{"formula": "Ag2Cu2TiS4", "sg": "I-42m", "xc": "HSE06", "unit cell dimension a [angstrom]": 5.591, "lattice parameter c [angstrom]": 11.71, "calculated density [g/cm³]": 4.709, "average nearest-neighbor distance ⟨d_NN⟩ [angstrom]": 2.360}
{"formula": "TaCo2B2", "sg": "I4/mmm", "case": "-2.25% biaxial strain in the (110) plane", "xc": "r²SCAN", "unit cell dimension a [angstrom]": 3.337, "lattice parameter c [angstrom]": 8.232, "calculated density [g/cm³]": 11.61, "average nearest-neighbor distance ⟨d_NN⟩ [angstrom]": 2.027, "shortest Ta nearest-neighbour distance [angstrom]": 2.485, "distance from tantalum to the furthest atom in its first coordination sphere [angstrom]": 2.650}
{"formula": "TiZrGe", "sg": "P4/nmm", "xc": "PBEsol", "unit cell dimension a [angstrom]": 3.819, "lattice parameter c [angstrom]": 7.376, "calculated density [g/cm³]": 6.535, "average nearest-neighbor distance ⟨d_NN⟩ [angstrom]": 2.625, "average bond length from Zr to its 8 closest atoms [angstrom]": 2.781}
{"formula": "CaAu2Ge2", "sg": "I4/mmm", "xc": "r²SCAN", "unit cell dimension a [angstrom]": 4.447, "lattice parameter c [angstrom]": 10.34, "calculated density [g/cm³]": 9.408, "average nearest-neighbor distance ⟨d_NN⟩ [angstrom]": 2.694, "expt.": "a = 4.43, c = 10.23 Å (ThCr2Si2 type, X-ray diffraction), density 9.58 g/cm³ (ThCr2Si2 type, X-ray density, X-ray diffraction)"}